DFT results

Heusler MnCo2Si (Fm-3m), Cd substituting for Mn, 25% Cd / r²SCAN-L / density of states within about 0.4 eV of the Fermi energy 0.373 states/eV per atom / DOS spin polarization near E_F 67.89 % / net μ_spin per cell 15 μ_B / largest local spin magnetic moment μ_spin 2.878 μ_B
BaB2VO6 (R-3), Zn substituting for B, 1 in 8 / HSE06 / theoretical HOMO-LUMO gap 0.000 eV / net μ_spin per cell 3 μ_B / largest local spin magnetic moment μ_spin 1.000 μ_B
Ta-W-Ru compound Ta4WRu (P4/mmm, No. 123) / PET-OMat-S (machine-learned potential) / lowest zone-center optical phonon frequency (negative if imaginary) 71.29 cm-1
scheelite-type BaWO4 (I41/a), Pb substituting for W, 12.5% Pb / DSH / theoretical HOMO-LUMO gap 3.934 eV / net μ_spin per cell 2 μ_B / largest local spin magnetic moment μ_spin 0.891 μ_B